Computed values

compound & system & theory & work function [eV] \\
\hline
ZrTiI₄ & Ta atom occupying a Zr lattice site (TaZr) in a sheet, 1 in 6 & DFT (PBEsol) & 3.80 \\
Y₃Au₂Zn & slab model of the (110) surface, about 13 Å thick, with Ag for the outermost Au & hybrid DFT (HSE06) & 3.45 \\